Formula & Space group & Case & experiment & Theory & Result \\
\hline
MgHfCu2 & P4/mmm, No. 123 & - & - & hybrid DFT (HSE06) & computed band gap 0.00 eV \\
aluminium niobate & I-4m2, No. 119 & started as I-4m2 & - & DFT (PBEsol) & volume 11.4 Å³/atom \\
Hf2Zn3Ga & Pmm2, No. 25 & - & - & MACE-MPA-0 (machine-learned potential) & shear modulus (Hill average) 74.82 GPa; Young's modulus (Hill average) 182.6 GPa; Poisson's ratio (Hill average) 0.220; longitudinal speed of sound in a polycrystal 4.516 km/s; transverse speed of sound in a polycrystal 2.705 km/s; elastic Debye temperature 347.5 K \\
Zn5S4Te & R3m & at 4.5 GPa & - & DFT (PBEsol) & computed smallest direct gap 0.278 eV \\
yavapaiite-type BaHfP2O8 & - & - & - & GLLB-SC & computed smallest direct gap 8.480 eV \\
rhombohedral BaTiO3 & R3m & +1.6% biaxial strain in the (11-20) plane, other dimensions held & unstrained BaTiO3 (trigonal, R3m): static permittivity = 500 (173 to 203 K, approximate, below 1e8 Hz) & DFT (r2SCAN) & static dielectric constant 29.4 \\
Mg6SO3Se2 & P1, No. 1 & - & - & DFT (PBEsol) & lowest optical phonon at the zone centre (negative if imaginary) 60.49 cm⁻¹; mean electronic relative permittivity 4.520; long-wavelength refractive index (mean over directions) 2.126 \\
InAlCl6 & C2, No. 5 & - & - & SCAN & electron effective mass 0.92 m_e \\